First-principles data

## monoclinic CeN2PaSe (Cm, monoclinic)
DFT-r2SCAN results
magnetic moment on the cerium atom: 0.88 μ_B
magnetic moment on the protactinium atom: 0.03 μ_B

## monoclinic strontium manganese tungsten oxide (Sr3Mn2WO9) (C2/c, monoclinic)
r²SCAN+U results
magnetic moment on the manganese atom: 3.45 μ_B
magnetic moment on the tungsten atom: 0.04 μ_B